O-vacancy defect in a-InGaZnO4 cooled at 270 K ps⁻¹, 168-atom model no. 6
functional: HISS + transition-state theory with r2SCAN prefactors
remark: a learned potential made the glass; not checked against measurements
log10 of the diffusion pre-exponential factor D0 in cm²/s, charge state +2, 100 to 400 °C: -1.8